[r2SCAN + T-matrix and Boltzmann transport] 4H-silicon carbide [No. 186], Ga atom occupying a C lattice site, 4H polytype, hexagonal (h) C site, charge +1, 2 unpaired electrons, no free-carrier scattering, averaged over directions (remark: this method missed its lab check on dopants that give free carriers; the defect's scattering is probably a little low; leaves out scattering by the defect's spin or reorientation): phonon thermal conductivity at 300 K and a defect density of 1 × 10¹⁷ cm⁻³ = 423 W/m·K, κph (T = 300 K, n_def = 1 × 10¹⁸ cm⁻³) = 388 W/m·K, lattice thermal conductivity at 300 K for a defect concentration of 1 × 10¹⁹ cm⁻³ = 279 W/m·K, kph (300 K, defect conc. 1e20 cm⁻³) = 136 W/m·K